DFT results

- reaction Ru(cymene)(chd)(g) + 16 NH3(g) → Ru(s) + 16 HCN(g) + 27 H2(g), chd: 1,3-cyclohexadiene, cymene: p-cymene: rev-vdW-DF2 (remark: this method missed its lab check, putting depositions too far uphill) electronic reaction energy ΔE$_{r}$ 35.49 eV, thermodynamic driving force as ΔG of reaction at 200 °C, each gas at 1 bar 12.41 eV, thermodynamic driving force as ΔG of reaction at 300 °C, each gas at 1 bar 8.91 eV, thermodynamic driving force as ΔG of reaction at 400 °C, each gas at 1 bar 5.34 eV
- net reaction Rh(CH$_{2}$CHCH$_{2}$)(CO)$_{2}$(g) + 4O$_{2}$(g) = Rh(s) + 5CO$_{2}$(g) + (5/2)H$_{2}$(g): RPBE//rev-vdW-DF2 (remark: this method missed its lab check, putting depositions too far uphill) electronic reaction energy ΔE$_{r}$ -16.51 eV, thermodynamic driving force as ΔG of reaction at 200 °C, each gas at 1 bar -17.83 eV, thermodynamic driving force as ΔG of reaction at 300 °C, each gas at 1 bar -18.04 eV, thermodynamic driving force as ΔG of reaction at 400 °C, each gas at 1 bar -18.26 eV
- the reaction Mo(CH2CHCH2)Cp(CO)2(g) + 3 CH3CH(CH3)OH(g) → Mo(s) + 3 CH3C(CH3)O(g) + 8/3 CH3CHCH2(g) + 2 CO(g): optB88-vdW//rev-vdW-DF2 (remark: this method missed its lab check, putting depositions too far uphill) electronic reaction energy ΔE$_{r}$ 2.59 eV, thermodynamic driving force as ΔG of reaction at 200 °C, each gas at 1 bar -1.02 eV, thermodynamic driving force as ΔG of reaction at 300 °C, each gas at 1 bar -1.69 eV, thermodynamic driving force as ΔG of reaction at 400 °C, each gas at 1 bar -2.36 eV